DFT results

zinc blende AlP, +1.5% strain applied along the [001] axis by GW (G0W0@PBE) → theoretical direct band gap 4.246 eV; vs measured: unstrained AlP (F-43m): smallest direct gap 3.6 eV (298 K)
aluminum tantalum oxide AlTaO$_4$ (space group C2/c, no. 15), +0.75% (001) biaxial strain by HSE06@PBE → theoretical direct band gap 5.361 eV
cadmium zinc sulfide CdZnS$_2$ (space group P3m1, no. 156), (10$\bar{1}$0) in-plane biaxial strain of +3%, no out-of-plane cell relaxation by SCAN → theoretical direct band gap 1.528 eV
MgCdZrGeO$_6$ (space group R3, no. 146) by DFT (r2SCAN) → theoretical direct band gap 3.762 eV